DFT results

formula, space group, case, theory, remark, result
MgHf3Rh4, "R-3m, rhombohedral", -, r2SCAN meta-GGA, elastically unstable, crystallographic density Dx 12.1 g/cm3
CaThGa3, "Cmcm, orthorhombic", -, r2SCAN meta-GGA, -, L* 78; CIELAB a* -1; yellowness (b*) -1; chroma C* 1
C10H8F2O2, "P1, triclinic", -, r2SCAN+rVV10, -, average electron effective mass 3.40 m_0
Cs2Sn3Br8, "C2/m, monoclinic", -, r2SCAN+rVV10, -, calculated smallest direct gap 2.65 eV; calculated band gap with SOC 2.59 eV
CuP4Se3I, "Cmce, orthorhombic", -, r2SCAN+rVV10, -, heat of formation -0.13 eV per atom
AgGa3Al3, "P-1, triclinic", -, r2SCAN meta-GGA, -, V/N 16.8 Å3/atom
La6SbTe3S2, "C2/m, monoclinic", -, r2SCAN+rVV10, -, electronic DOS at the Fermi energy 0.48 per eV per atom
NdCuOTe, P4/nmm, -, r2SCAN meta-GGA, -, electric field gradient Vzz at Cu -0.66 ×10²¹ V/m²; quadrupole asymmetry parameter for copper 0.00; magnitude of CQ(Cu) 3.50 MHz; highest ν_NQR(Cu) 1.75 MHz; electric field gradient Vzz at O 0.40 ×10²¹ V/m²; quadrupole asymmetry parameter for oxygen 0.00
NbPd9Al2, "P4/mmm, tetragonal", -, r2SCAN meta-GGA, -, ε2^inter(3 eV) 17; ε2^inter(5 eV) 6.2
CsMnThS3, Cmcm, -, r2SCAN+rVV10, -, PDOS(EF) of manganese 3d orbitals per eV per atom of Mn 0.54; PDOS(EF) of thorium 6d orbitals per eV per atom of Th 0.30; PDOS(EF) of thorium 5f orbitals per eV per atom of Th 0.20; PDOS(EF) of sulfur 3p orbitals per eV per atom of S 0.019
Sr6TeSe2S3, "C2/m, monoclinic", -, r2SCAN+rVV10, -, conduction-band density-of-states effective mass 0.94 m_0; effective conduction band density of states (300 K) 2.3e+19 cm^-3; E_CB2 − E_CB1 0.62 eV; effective hole mass 0.68 m_0; density of states effective mass of holes 0.93 m_0; NV (300 K) 2.3e+19 cm^-3
Ba2Np2O7, "Imma, orthorhombic", 237Np Mössbauer spectroscopy, r2SCAN meta-GGA, -, average isomer shift relative to NpAl2 -36 mm/s